Within r²SCAN, Cu-for-Al substitution at the Σ5 (210)[001] symmetric tilt grain boundary in RuAl of CsCl type (solute swapped for an Al atom 1.0 Å from the plane of the boundary, one per 1.19 nm² of boundary area) (remark: not checked against measurements) is found to have a segregation energy relative to a substitutional site in bulk RuAl (negative = favorable segregation) of -0.51 eV.